DFT results

[r2SCAN meta-GGA] beta-MoNi4, (100) slab, 5.7 Å film: work function = 4.86 eV
[DFT (PBEsol)] Y6GaAs2, slab model of the (10-10) surface, about 14 Å thick (on the ordered crystal's own axes), with Sc for the outermost Y: work function = 2.98 eV
[DFT (PBEsol)] ScZrAl (I4mm, No. 107), (110) slab, 11.1 Å film: work function = 3.65 eV
[r2SCAN meta-GGA] Hf3Ni2Zn9 (Immm), (010) surface, 9.1 Å film: work function = 4.48 eV
[DFT-LDA] NbNi4 (Imma, No. 74), (001) slab, 18.3 Å film: work function = 5.12 eV
[HSE12] Nb2RhAl3 (P63/mmc, No. 194), (10-10) slab, 13.5 Å film: work function = 3.89 eV
[HSEsol] Ba4PtP, slab model of the (001) surface, about 10 Å thick (on the ordered crystal's own axes), with Au for the outermost Pt: work function = 2.34 eV
[r2SCAN+SOC] MgLa2 (Cmcm, No. 63), (001) slab, 14.3 Å film (remark: doubtful: the cells may differ in a second way, such as a distortion that only some of them made, so their differences needn't come from the stated change): work function = 3.09 eV
[DFT (PBEsol)] IrInO4 (P21/c, No. 14), (001) slab, 10.5 Å film (remark: doubtful: the smearing may have much effect on the result): work function = 5.69 eV
[vdW-DF-C09] Ir2RhCo3 (P3m1, No. 156), (11-20) slab, 3.9 Å film: work function = 4.49 eV
[WC] LaGaAl3 (I4mm), (100) surface, 8.5 Å film: work function = 3.84 eV
[v2-sregTM] niobium disulfide (P-6m2, No. 187), 2D slab, 1 layer: work function = 6.19 eV
[r2SCAN+SOC] Sc2HfGe2 (P4/mbm), (100) surface, 14.2 Å film: work function = 3.58 eV
[WC] Ta3Au2 (I4/mmm), (001) surface, 7.6 Å film: work function = 4.65 eV
[r2SCAN meta-GGA] Heusler ZrPd2In, (110) slab, 9.2 Å film: work function = 3.94 eV
[r2SCAN meta-GGA] ordered LaTe0.75S0.25 (R-3m, No. 166), (11-20) slab, 8.7 Å film: work function = 2.61 eV
[vdW-DF2] CaYIr, slab model of the (110) surface, about 7 Å thick, with Sr for the outermost Ca: work function = 2.15 eV
[HSE06 hybrid DFT] CrIrNi (P21/m, No. 11), (010) slab, 4.2 Å film: work function = 5.11 eV
[r2SCAN+SOC] GeSiCSn (Pmm2, No. 25), (100) slab, 16.2 Å film (remark: doubtful): work function = 4.82 eV
[DFT (PBEsol)] Ca4PdAu2Ag (R-3m), (11-20) surface, 5.0 Å film (remark: doubtful): work function = 2.58 eV
[DFT (PBEsol)] HfNi2Te3 (C2/m, No. 12), (001) slab, 14.2 Å film: work function = 4.63 eV
[r2SCAN+D3(BJ)] ordered Sn0.5Ge0.5Sb2Te4 (Pm, No. 6), 2D slab, 2 layers (remark: doubtful): work function = 5.30 eV
[DFT (PBEsol)] Ta2Mo2C3 (C2/m, No. 12), (010) slab, 6.2 Å film: work function = 4.00 eV
[r2SCAN meta-GGA] V8Au (I4/mmm, No. 139), (110) slab, 12.5 Å film: work function = 4.66 eV